## shimazakiite-4O (dicalcium diborate)
r²SCAN results
vibrational contribution to the free energy at 50 K: 97 meV per atom
vibrational contribution to the free energy at 100 K: 96 meV per atom
vibrational contribution to the free energy at 200 K: 89 meV per atom
vibrational contribution to the free energy at 298 K: 76 meV per atom
vibrational contribution to the free energy at 600 K: 5 meV per atom
vibrational contribution to the free energy at 1000 K: -140 meV per atom

## dicesium sulfide (Cs2S) (space group Pnma, no. 62)
r2SCAN+rVV10 results
vibrational contribution to the free energy at 50 K: 13 meV per atom
vibrational contribution to the free energy at 100 K: 3 meV per atom
vibrational contribution to the free energy at 200 K: -34 meV per atom
vibrational contribution to the free energy at 298 K: -82 meV per atom
vibrational contribution to the free energy at 600 K: -274 meV per atom
vibrational contribution to the free energy at 1000 K: -589 meV per atom

## Bi4VTe7 (space group P-3m1, no. 164)
r2SCAN+rVV10 results
vibrational contribution to the free energy at 50 K: 15 meV per atom
vibrational contribution to the free energy at 100 K: 6 meV per atom
vibrational contribution to the free energy at 200 K: -26 meV per atom
vibrational contribution to the free energy at 298 K: -71 meV per atom
vibrational contribution to the free energy at 600 K: -252 meV per atom
vibrational contribution to the free energy at 1000 K: -553 meV per atom

## CsTi2Cl7 (space group P21/m, no. 11)
r2SCAN+U+rVV10 results
vibrational contribution to the free energy at 50 K: 32 meV per atom
vibrational contribution to the free energy at 100 K: 27 meV per atom
vibrational contribution to the free energy at 200 K: 5 meV per atom
vibrational contribution to the free energy at 298 K: -26 meV per atom
vibrational contribution to the free energy at 600 K: -166 meV per atom
vibrational contribution to the free energy at 1000 K: -410 meV per atom

## Sr2FeTaO6 (space group P21/c, no. 14)
r2SCAN+U results
vibrational contribution to the free energy at 50 K: 58 meV per atom
vibrational contribution to the free energy at 100 K: 56 meV per atom
vibrational contribution to the free energy at 200 K: 44 meV per atom
vibrational contribution to the free energy at 298 K: 25 meV per atom
vibrational contribution to the free energy at 600 K: -73 meV per atom
vibrational contribution to the free energy at 1000 K: -259 meV per atom

## CuSeO3 (space group P21/c)
r2SCAN+rVV10 results
vibrational contribution to the free energy at 50 K: 66 meV per atom
vibrational contribution to the free energy at 100 K: 64 meV per atom
vibrational contribution to the free energy at 200 K: 54 meV per atom
vibrational contribution to the free energy at 298 K: 36 meV per atom
vibrational contribution to the free energy at 600 K: -55 meV per atom
vibrational contribution to the free energy at 1000 K: -231 meV per atom

## PtCrSnO6 (space group P42nm, no. 102)
r²SCAN results
vibrational contribution to the free energy at 50 K: 75 meV per atom
vibrational contribution to the free energy at 100 K: 74 meV per atom
vibrational contribution to the free energy at 200 K: 67 meV per atom
vibrational contribution to the free energy at 298 K: 54 meV per atom
vibrational contribution to the free energy at 600 K: -21 meV per atom
vibrational contribution to the free energy at 1000 K: -176 meV per atom

## BaCaFe4O8 (space group P-31m)
r2SCAN+U results
vibrational contribution to the free energy at 50 K: 62 meV per atom
vibrational contribution to the free energy at 100 K: 60 meV per atom
vibrational contribution to the free energy at 200 K: 48 meV per atom
vibrational contribution to the free energy at 298 K: 29 meV per atom
vibrational contribution to the free energy at 600 K: -66 meV per atom
vibrational contribution to the free energy at 1000 K: -249 meV per atom

## Ni2SbTe2 (space group P63/mmc, no. 194)
r2SCAN+rVV10 results
vibrational contribution to the free energy at 50 K: 26 meV per atom
vibrational contribution to the free energy at 100 K: 22 meV per atom
vibrational contribution to the free energy at 200 K: 0.0 meV per atom
vibrational contribution to the free energy at 298 K: -33 meV per atom
vibrational contribution to the free energy at 600 K: -177 meV per atom
vibrational contribution to the free energy at 1000 K: -429 meV per atom

## BaCaZnAs2 (space group Cmc21, no. 36)
r2SCAN+rVV10 results
vibrational contribution to the free energy at 50 K: 25 meV per atom
vibrational contribution to the free energy at 100 K: 20 meV per atom
vibrational contribution to the free energy at 200 K: -3 meV per atom
vibrational contribution to the free energy at 298 K: -37 meV per atom
vibrational contribution to the free energy at 600 K: -186 meV per atom
vibrational contribution to the free energy at 1000 K: -443 meV per atom

## BaSnP2Se8 (space group P-3, no. 147)
r2SCAN+rVV10 results
vibrational contribution to the free energy at 50 K: 28 meV per atom
vibrational contribution to the free energy at 100 K: 22 meV per atom
vibrational contribution to the free energy at 200 K: -4 meV per atom
vibrational contribution to the free energy at 298 K: -40 meV per atom
vibrational contribution to the free energy at 600 K: -193 meV per atom
vibrational contribution to the free energy at 1000 K: -455 meV per atom

## BiAsO3 (space group P21/c)
r²SCAN results
vibrational contribution to the free energy at 50 K: 56 meV per atom
vibrational contribution to the free energy at 100 K: 52 meV per atom
vibrational contribution to the free energy at 200 K: 37 meV per atom
vibrational contribution to the free energy at 298 K: 13 meV per atom
vibrational contribution to the free energy at 600 K: -97 meV per atom
vibrational contribution to the free energy at 1000 K: -299 meV per atom